DD-r²SCAN gives Si substituting for Hf (SiHf) in ferroelectric orthorhombic HfO2 (net spin 0 μB at charge 0 and 1 μB at charge -1, in a metastable form at charge 0) a ΔQ (0/-1) of 5.36 amu^½ Å and a maximum displacement of any atom between the q = 0 and q = -1 geometries of 0.48 Å.
HSE06 gives a Bi–Ni defect pair (Bi_Si–Ni_i) in diamond cubic Si (net spin 0 μB at charge +1 and 1 μB at charge 0) (remark: the pair isn't bound at some charges) a ΔQ (+1/0) of 0.51 amu^½ Å and a maximum displacement of any atom between the q = +1 and q = 0 geometries of 0.05 Å.
r2SCAN gives Ag substituting for Si (AgSi) in alpha-quartz SiO2 (net spin 2 μB at charge +1 and 1 μB at charge 0) (remark: the same atoms are lower as another defect; one charge would lose its carrier to a band) a ΔQ (+1/0) of 3.66 amu^½ Å and a maximum displacement of any atom between the q = +1 and q = 0 geometries of 0.27 Å.
HSE06 gives an As vacancy near the heterointerface of Al0.25Ga0.75As grown pseudomorphically on GaAs(001) (5.0 Å into the Al0.25Ga0.75As from interface 1, at a site bonded to 1 Al + 3 Ga) (remark: one site in one model; one charge is only metastable; this method missed its lab check) a ΔQ (+3/+1) of 13.0 amu^½ Å.
HSE06 predicts that interstitial H near the interface of pseudomorphic Ge on Si(001) (5.8 Å into the Ge from interface 1, bonded to 2 Ge at charge +1, bonded to 1 Ge at charge -1) (remark: one site in one model; one charge is only metastable; a charge may be bound only by the small cell; this method missed its lab check; includes rebonding) has a ΔQ (0/-1) of 8.4 amu^½ Å.
DD-r²SCAN predicts that Y on Zr's site next to a vacancy of O in HfZrO4 in Pc (on the O site with 1 Hf + 2 Zr neighbours at a mean 2.11 Å, net spin 0 μB at charge +1 and 1 μB at charge 0) has a ΔQ (+1/0) of 3.07 amu^½ Å and a maximum displacement of any atom between the q = +1 and q = 0 geometries of 0.24 Å.
DD-r²SCAN predicts that a vacant Al site (VAl) in theta-Al2O3 (on the Al site with 4 O neighbours at a mean 1.77 Å, net spin 3 μB at charge +2 and 2 μB at charge +1) (remark: the same atoms are lower as another defect; the spin is unsure) has a ΔQ (+2/+1) of 1.93 amu^½ Å and a maximum displacement of any atom between the q = +2 and q = +1 geometries of 0.18 Å.
HSE06 gives Ag substituting for Al (AgAl) in 2H-AlN (net spin 2 μB at charge 0 and 1 μB at charge -1) a ΔQ (0/-1) of 1.01 amu^½ Å and a maximum displacement of any atom between the q = 0 and q = -1 geometries of 0.07 Å.
r2SCAN predicts that Co substituting for La (CoLa) in hexagonal La2O3 (net spin 6 μB at charge +2 and 5 μB at charge +1) (remark: the same atoms are lower as another defect; the spin is unsure; one charge would lose its carrier to a band) has a ΔQ (+2/+1) of 3.16 amu^½ Å and a maximum displacement of any atom between the q = +2 and q = +1 geometries of 0.18 Å.
HSE06 predicts that N substituting for O (NO) in hafnon (HfSiO4) (net spin 0 μB at charge +5 and 1 μB at charge +4, in a metastable form at charge +4) (remark: it has rearranged away from the named sites; the same atoms are lower as another defect; an unsure charge correction) has a ΔQ (+5/+4) of 10.03 amu^½ Å and a maximum displacement of any atom between the q = +5 and q = +4 geometries of 1.30 Å.
DD-r²SCAN gives Ni on In's site in zinc-blende InP in F-43m (net spin 3 μB at charge 0 and 2 μB at charge -1) a ΔQ (0/-1) of 2.14 amu^½ Å and a maximum displacement of any atom between the q = 0 and q = -1 geometries of 0.15 Å.
HISS predicts that a Fe–vacancy defect pair (FeGa–VN) in wurtzite GaN in P63mc (net spin 5 μB at charge +3 and 4 μB at charge +2, in a metastable form at charge +2) has a ΔQ (+3/+2) of 4.03 amu^½ Å and a maximum displacement of any atom between the q = +3 and q = +2 geometries of 0.48 Å.
HISS predicts that a Mg–H defect pair (Mg_Si–H_i) in beta-Si3N4 (net spin 1 μB at charge -2 and 0 μB at charge -3) (remark: one charge is never the lowest (negative U); it has rearranged away from the named sites; the pair isn't bound at some charges) has a ΔQ (-2/-3) of 3.03 amu^½ Å and a maximum displacement of any atom between the q = -2 and q = -3 geometries of 0.75 Å.
HISS gives Au substituting for Mg (AuMg) in MgO in Fm-3m (net spin 1 μB at charge 0 and 0 μB at charge -1) a ΔQ (0/-1) of 1.74 amu^½ Å and a maximum displacement of any atom between the q = 0 and q = -1 geometries of 0.15 Å.
HISS gives Fe substituting for Si (FeSi) in sinoite (Si2N2O) (net spin 4 μB at charge 0 and 5 μB at charge -1) a ΔQ (0/-1) of 1.10 amu^½ Å and a maximum displacement of any atom between the q = 0 and q = -1 geometries of 0.10 Å.
HSE06 gives the Hf_Si defect near the orthorhombic Hf0.5Zr0.5O2(100)/amorphous SiO2 interface (1.0 Å into the amorphous SiO2 from interface 2, at a site bonded to 5 O) (remark: one site in one model; a metastable level; involves a charge at which the stack's own anions bond to each other; this method missed its lab check; includes rebonding) a ΔQ (+2/+1) of 9.9 amu^½ Å.
HSE06 gives Bi on Al's site in rhombohedral LaAlO3 (net spin 0 μB at charge +2 and 1 μB at charge +1) (remark: one charge is never the lowest (negative U)) a ΔQ (+2/+1) of 1.49 amu^½ Å and a maximum displacement of any atom between the q = +2 and q = +1 geometries of 0.10 Å.
HSE06 gives a Sn–vacancy defect pair (SnGa–VAs) in zinc-blende GaAs (net spin 0 μB at charge 0 and 1 μB at charge -1) (remark: the same atoms are lower as another defect) a ΔQ (0/-1) of 5.29 amu^½ Å and a maximum displacement of any atom between the q = 0 and q = -1 geometries of 0.57 Å.
HSE06 gives C substituting for N (CN) in hexagonal BN (net spin 0 μB at charge +1 and 1 μB at charge 0) a ΔQ (+1/0) of 0.49 amu^½ Å and a maximum displacement of any atom between the q = +1 and q = 0 geometries of 0.03 Å.
HSE06 predicts that a Be–H defect pair (Be_C–H_i) in diamond (C) (net spin 1 μB at charge 0 and 0 μB at charge -1) has a ΔQ (0/-1) of 0.46 amu^½ Å and a maximum displacement of any atom between the q = 0 and q = -1 geometries of 0.11 Å.
HSE06 predicts that O interstitial near the amorphous HfO2/amorphous InGa3Zn2O8 interface (0.1 Å into the amorphous HfO2 from interface 2, bonded to 1 In + 2 O at charge +2, bonded to 2 Ga + 1 In + 1 Zn at charge -2) (remark: one site in one model; one charge is only metastable; the glass itself may hold the carrier; the defect moves or rebonds away from this site; this method missed its lab check; includes rebonding) has a ΔQ (0/-1) of 18.3 amu^½ Å.
HSE06 gives H_i near the amorphous-Al2O3/β-Ga2O3(-201) heterointerface (0.2 Å into the β-Ga2O3 from interface 1, bonded to 1 O at charge +1, bonded to 3 Al at charge -1) (remark: one site in one model; one charge is only metastable; includes a wider rearrangement of the stack; not converged with the cell's size; this method missed its lab check; includes rebonding) a ΔQ (+1/-1) of 15.2 amu^½ Å.
r2SCAN predicts that an Al–O defect pair (Al_Ga–O_i) in InGaZnO4 in P2/m (with its cations ordered, net spin 1 μB at charge -1 and 0 μB at charge -2, in a metastable form at charge -2) (remark: one charge is never the lowest (negative U); the pair isn't bound at some charges) has a ΔQ (-1/-2) of 5.84 amu^½ Å and a maximum displacement of any atom between the q = -1 and q = -2 geometries of 0.66 Å.
HSE06 gives a vacant Si site (VSi) in zircon-type ZrSiO4 (net spin 1 μB at charge -1 and 0 μB at charge -2, in a metastable form at charge -2) (remark: one charge is never the lowest (negative U)) a ΔQ (-1/-2) of 6.16 amu^½ Å and a maximum displacement of any atom between the q = -1 and q = -2 geometries of 0.73 Å.
HSE06 gives O interstitial near the amorphous Al2O3/amorphous SiO2 interface (0.3 Å into the amorphous SiO2 from interface 2, bonded to 1 Al + 1 O + 1 Si at charge 0, bonded to 3 Al at charge -2) (remark: one site in one model; a metastable level; its depth differs with its charge; this method missed its lab check; includes rebonding) a ΔQ (0/-1) of 12.4 amu^½ Å.
HSE06 gives Mo substituting for Ti (MoTi) in tetragonal SrTiO3 in I4/mcm (net spin 1 μB at charge +1 and 2 μB at charge 0) (remark: depends on the cell's size; may include a distortion of the host itself) a ΔQ (+1/0) of 1.64 amu^½ Å and a maximum displacement of any atom between the q = +1 and q = 0 geometries of 0.11 Å.
DD-r²SCAN predicts that N substituting for O (NO) in cubic Y2O3 in Ia-3 (net spin 2 μB at charge +3 and 1 μB at charge +2) (remark: it has rearranged away from the named sites; one charge is never the lowest (negative U)) has a ΔQ (+3/+2) of 2.52 amu^½ Å and a maximum displacement of any atom between the q = +3 and q = +2 geometries of 0.18 Å.